Simulation summary

formula  symmetry  method  remark  K/G  longitudinal sound velocity [km/s]  transverse sound velocity [km/s]  Debye sound velocity v$_D$ [km/s]  characteristic Debye temperature Θ [K]  κ$_{ph}$,min [W/m-K]
AgBi$_2$F$_{12}$  P-1, triclinic  r²SCAN+rVV10  -  2.43  2.52  1.30  1.46  179  0.49
AuGe13Si17P  Pm  DFT (r2SCAN)  metallic, and in good metals electrons carry most of the heat  1.54  6.26  3.69  4.09  441  0.99
YMn4P2  P42/mnm  DFT (r2SCAN)  metallic, and in good metals electrons carry most of the heat  1.12  5.64  3.60  3.96  483  1.2
MoSeS (molybdenum sulfide selenide)  P-3m1, trigonal  r²SCAN+rVV10  -  1.75  3.92  2.24  2.48  275  0.64